With r2SCAN meta-GGA, we obtain for interstitial C in Al4Si [I4/m] a binding energy Eb of one inserted C atom of -1.42 eV, a relaxation volume Ω_rel of an interstitial carbon atom of 11.9 Å³ and a change in total magnetization of the cell upon insertion of one C atom of 0.00 Bohr magnetons. Calculations on a neutral sulfur vacancy in Cu₂HgSnTe₃S [Cm] (S-rich growth conditions) with r²SCAN+rVV10 yield an energy of formation of 1.9 eV. Calculations on ordered Bi₂Te₂.₅S₀.₅ [Cm] with HSE06+D3 yield a calculated smallest direct gap of 0.63 eV, a calculated Eg (with SOC) of 0.00 eV, a crystallographic density Dx of 8.01 g cm⁻³ and a decomposition energy (negative if stable) of 31 meV/atom. Calculations on AgAlGeSe₄ [I4̄] with HSE06 hybrid DFT yield a calculated smallest direct gap of 2.51 eV. Calculations on Ba₂GdNbO₆ (barium gadolinium niobate) [I4/m] with r2SCAN meta-GGA yield an elongation of the equilibrium morphology of 1.1, a flatness of the Wulff polyhedron of 1, a fraction of the Wulff shape covered by the predominant {hkl} family of 23.6 %, a weighted surface energy of the Wulff shape of 1.10 J/m^2, a formation energy of a 5 nm nanoparticle of -3.209 eV per atom and a sphericity of the equilibrium crystal shape of 0.93. With r2SCAN meta-GGA, we obtain for the (111) low-temperature monoclinic barium bismuth oxide surface [P2₁/c] a surface energy σ of 0.6 J/m^2. With r2SCAN meta-GGA, we obtain for ordered Zr₀.₇₅Ti₀.₂₅N [Pm3̄m] a bulk modulus B of 260 GPa. With r2SCAN meta-GGA, we obtain for Mo₃Fe₃C [Fd3̄m] an energy cost of the most favourable interchange of two atoms of different species of 0.93 eV. Calculations on Cu2ZnSiS4 [Pc] with DD-RSH-CAM with spin-orbit coupling yield a calculated band gap of 3.7 eV. As measured, Cu2ZnSiS4 (phase not stated) has an optical gap of 3.25 eV (300 K, unpolarized, absorption). Calculations on the (001) surface of Y4HfN5 [I4/m] with r²SCAN+rVV10 yield a WF of 1.8 eV. Calculations on Ti₃SiO [Cmcm] with r²SCAN+rVV10 yield an elastic shear modulus of 103 GPa and a Young's modulus of elasticity of 261 GPa. With r²SCAN+rVV10, we obtain for Pb₇Bi [Fm3̄m] a ΔHf of 0.0 eV per atom. With rev-vdW-DF2, we obtain for skippenite (Bi₂TeSe₂) a ΔHf of -0.3 eV per atom. Experimentally, it has a formation enthalpy of -128 kJ/mol, or -0.265 eV/atom. With HSE06 hybrid DFT, we obtain for Ca4SnN4 [P-1] a calculated band gap of 2.2 eV. Calculations on the (111) pyrite iridium(IV) oxide surface with r2SCAN meta-GGA yield a r2SCAN-calculated hydrogen adsorption energy ΔE_H of -1.07 eV, a ΔE_CH₃* (r2SCAN) of 0.08 eV and a difference in adsorption energy (H minus CH₃) at the r2SCAN level of -1.15 eV. With r2SCAN meta-GGA, we obtain for CeRuAsN [P4/nmm] a cell volume per atom of 17 A^3/atom. With r²SCAN+rVV10, we obtain for BiZrO₄ [P1̄] a cell volume per atom of 13 A^3/atom. Calculations on MgAl₂Se₄ [I4̄] with r²SCAN+rVV10 yield a crystallographic density Dx of 3.72 g cm⁻³, a decomposition energy (negative if stable) of -20 meV/atom and a cohesive energy of 4.02 eV per atom. With r2SCAN meta-GGA, we obtain for the (001) SrCu₃Si₂ surface [C2/m] a WF of 2.0 eV. Calculations on ZnGa2GeAs4 [I-42m] with r²SCAN+rVV10 yield a calculated band gap of 0.8 eV. With r²SCAN+rVV10, we obtain for the (102) surface of Sc5TlGa2 [I4/mcm] a surface energy σ of 1.5 J/m^2. With r²SCAN+rVV10, we obtain for the (310) surface of Cd5OS4 [I-4] a surface energy σ of 0.8 J/m^2. With r2SCAN meta-GGA, we obtain for Pt₁₅HfSe₁₆ [Fmm2] a cell volume per atom of 22 A^3/atom. Calculations on the (131) surface of SrMg8Cd7Te4Se12 [P1] with r2SCAN meta-GGA yield a surface energy σ of 0.4 J/m^2.